{"formula": "underdense amorphous InGaZnO₄ of density 5.24 g/cm³", "case": "O atom (neighbours Ga at 1.81 Å (which has 4 O), Zn at 1.91 Å (4 O), In at 2.13 Å (5 O); 2.66 Å from the defect) at interstitial H (charge -1; as H on metal; nearest metals In at 1.8 Å, Zn at 2.7 Å, Zn at 2.7 Å, Ga at 2.9 Å and Ga at 3.3 Å)", "xc": "LAK on r²SCAN geometries", "remark": "such values missed their lab check; a learned potential made the glass; usually not the lowest form at this charge", "¹⁷O NMR quadrupolar coupling parameter C_Q [MHz]": 4.26, "EFG tensor asymmetry": 0.77}